Within TASK, an O vacancy with added N near the interface of amorphous SiO2 on amorphous InGaZnO4 (2.2 Å into the amorphous InGaZnO4 from interface 1) (remark: one site in one model; the glass itself may hold the carrier; includes a wider rearrangement of the stack; the same calculation in HSE06 missed its lab check) is found to have an ε(+2/-1) − E_VBM, a-InGaZnO4 of 0.91 eV. Within r²SCAN, an O vacancy with 2 N in place of 2 O beside it near the interface of amorphous Al2O3 on amorphous InGaZnO4 (0.4 Å into the amorphous Al2O3 from interface 2) (remark: one site in one model; one charge is only metastable; the defect moves or rebonds away from this site; includes a wider rearrangement of the stack; the same calculation in HSE06 missed its lab check) is found to have an ε(+1/0) − E_VBM, a-InGaZnO4 of 1.87 eV.